Calculated properties

An O atom (bonded to 1 Ga and 2 Zn; 3.77 Å from the defect) at an O vacancy holding one H (charge +1; as H on metal; the missing O was bonded to 2 In and 1 Zn; nearest metals In at 2.1 Å, In at 2.1 Å, Zn at 2.7 Å, Zn at 3.6 Å and Zn at 3.6 Å) in low-density amorphous InGaZnO4 (5.53 g/cm³) was studied in DFT-r2SCAN (remark: such values missed their lab check; a learned potential made the glass), where its quadrupole coupling C_Q of ¹⁷O equals 5.17 MHz and its field-gradient asymmetry η equals 0.42.

An O atom (bonded to 3 In and 1 Zn at 1.96 to 2.41 Å) in amorphous In-Ga-Zn oxide (In:Ga:Zn = 4:2:3) (defect-free, quenched sample 6) was studied in DFT-r2SCAN (remark: such values missed their lab check; a learned potential made the glass), where its quadrupole coupling C_Q of ¹⁷O equals 2.62 MHz and its field-gradient asymmetry η equals 0.36.

An O atom (bonded to 3 In and 1 Zn at 2.03 to 2.29 Å) in a-InGaZnO (In:Ga:Zn = 2:1:1) (quenched, defect-free, sample ID 2) was studied in HSE06 on r2SCAN geometries (remark: such values missed their lab check; a learned potential made the glass), where its quadrupole coupling C_Q of ¹⁷O equals 2.16 MHz.

Within LAK on r2SCAN geometries, an O atom (bonded to 2 In and 1 Zn; to 3 In and 1 Zn without the defect; 2.91 Å from the defect) at an O vacancy (charge +2; the missing O was bonded to 3 In and 2 Zn; nearest metals In at 2.5 Å, In at 2.5 Å, Zn at 2.5 Å, In at 2.6 Å and Zn at 2.7 Å) in non-crystalline In-Zn oxide of metal composition In:Zn = 1:5 (remark: such values missed their lab check; a learned potential made the glass; the sign means little, as η is near 1) is found to have a quadrupole coupling C_Q of ¹⁷O of -4.39 MHz.

Within HSE06 on r2SCAN geometries, an O atom (bonded to 2 In and 1 Ga; 2.71 Å from the defect) at an O vacancy holding one H (charge +1; as H on metal; the missing O was bonded to 1 In and 2 Ga; nearest metals Ga at 1.8 Å, Ga at 2.2 Å, In at 2.5 Å, Ga at 2.8 Å and In at 3.6 Å) in non-crystalline In-Ga oxide of metal composition In:Ga = 1:1 (remark: such values missed their lab check; a learned potential made the glass) is found to have a quadrupole coupling C_Q of ¹⁷O of 5.52 MHz.

Within LAK on r2SCAN geometries, an O atom (bonded to 2 In and 2 Zn; 3.77 Å from the defect) at interstitial H (charge -1; as a hydroxyl; nearest metals Zn at 2.3 Å, Zn at 2.3 Å, Zn at 2.5 Å, In at 2.6 Å and Ga at 2.7 Å) in a-InGaZnO (In:Ga:Zn = 5:1:6) (remark: such values missed their lab check; a learned potential made the glass; it may ionize in a larger cell; metals trap two of the electrons, and in HSE06 such forms are almost never as stable as charge +1; includes a lasting rearrangement of the glass; the sign means little, as η is near 1) is found to have a quadrupole coupling C_Q of ¹⁷O of 0.92 MHz.

An O atom (bonded to 4 In; 3.97 Å from the defect) (the higher in coupling of 2 such) at an O vacancy (charge +2; the missing O was bonded to 4 In; nearest metals In at 2.1 Å, In at 2.2 Å, In at 2.3 Å, In at 2.3 Å and In at 3.4 Å) in non-crystalline In-Zn oxide of metal composition In:Zn = 5:1 was studied in DFT-r2SCAN (remark: such values missed their lab check; a learned potential made the glass; includes a lasting rearrangement of the glass), where its quadrupole coupling C_Q of ¹⁷O equals 2.44 MHz and its field-gradient asymmetry η equals 0.45.

An O atom (bonded to 3 In and 1 Zn at 1.99 to 2.25 Å) in a-InGaZnO (In:Ga:Zn = 5:1:3) (quenched, defect-free, sample ID 4) was studied in r2SCAN with semicore states (remark: such values missed their lab check; a learned potential made the glass), where its quadrupole coupling C_Q of ¹⁷O equals -1.66 MHz.

Within LAK on r2SCAN geometries, an O atom (bonded to 1 In and 2 Ga; 2.75 Å from the defect) at an O vacancy holding one H (charge -1; as H on metal; the missing O was bonded to 4 Ga; nearest metals Ga at 1.7 Å, Ga at 2.0 Å, Ga at 2.2 Å, Ga at 2.2 Å and Ga at 3.3 Å) in non-crystalline In-Ga oxide of metal composition In:Ga = 1:2 (remark: such values missed their lab check; a learned potential made the glass; it may ionize in a larger cell; metals trap two of the electrons, and in HSE06 such forms are almost never as stable as charge +1) is found to have a quadrupole coupling C_Q of ¹⁷O of 4.66 MHz.

An O atom (bonded to 4 In at 2.16 to 2.27 Å) in non-crystalline In-Ga oxide of metal composition In:Ga = 3:1 (quenched, defect-free, sample ID 1) was studied in DFT-r2SCAN (remark: such values missed their lab check; a learned potential made the glass; the sign means little, as η is near 1), where its quadrupole coupling C_Q of ¹⁷O equals 1.25 MHz and its field-gradient asymmetry η equals 0.92.

An O atom (bonded to 2 In and 1 Ga; 3.63 Å from the defect) at an O vacancy holding two H (charge 0; as two H on metals; the missing O was bonded to 4 In; nearest metals In at 2.2 Å, In at 2.2 Å, In at 2.2 Å, In at 2.3 Å and In at 3.7 Å) in a-InGaZnO (In:Ga:Zn = 4:1:1) was studied in LAK on r2SCAN geometries (remark: such values missed their lab check; a learned potential made the glass; includes a lasting rearrangement of the glass), where its quadrupole coupling C_Q of ¹⁷O equals 4.89 MHz.

Within DFT-r2SCAN, an O atom (bonded to 4 In; 2.93 Å from the defect) at an O vacancy holding one H (charge +1; as H on metal; the missing O was bonded to 3 In and 1 Zn; nearest metals Zn at 2.0 Å, In at 2.2 Å, In at 2.5 Å, In at 2.5 Å and In at 3.6 Å) in a-InGaZnO (In:Ga:Zn = 3:1:2) (remark: such values missed their lab check; a learned potential made the glass) is found to have a quadrupole coupling C_Q of ¹⁷O of 1.47 MHz and a field-gradient asymmetry η of 0.79.